First-principles data

1. Ca2BN2F in Pnma, No. 62: r²SCAN shear modulus μ 31 GPa, E-modulus 84 GPa
2. SrGa2B2O7 in Cmcm, No. 63: r²SCAN shear modulus μ 39 GPa, E-modulus 103 GPa
3. In3Te2 in P-3m1, No. 164: r2SCAN+rVV10 shear modulus μ 7 GPa, E-modulus 18 GPa
4. L12-ordered Mn3Ir: r²SCAN shear modulus μ 94 GPa, E-modulus 231 GPa
5. InGeSe3 in R-3, No. 148: r2SCAN+rVV10 shear modulus μ 18 GPa, E-modulus 46 GPa
6. InAlSb2 in P-4m2: r2SCAN+rVV10 shear modulus μ 27 GPa, E-modulus 68 GPa
7. HoMgIn in P-62m, No. 189: r2SCAN+rVV10 shear modulus μ 47 GPa, E-modulus 113 GPa
8. Sc2ZrCo in Cmcm, No. 63: r²SCAN shear modulus μ 30 GPa, E-modulus 81 GPa
9. LiPbP3O9 in P-1, No. 2: r2SCAN+rVV10 shear modulus μ 29 GPa, E-modulus 75 GPa
10. CeIr2Sn2 in P4/nmm: r²SCAN shear modulus μ 35 GPa
11. Ga4As3N in P-43m, No. 215: r²SCAN shear modulus μ 52 GPa, E-modulus 130 GPa
12. Gd2CuO4 in I4/mmm, No. 139: r2SCAN+U shear modulus μ 70 GPa, E-modulus 182 GPa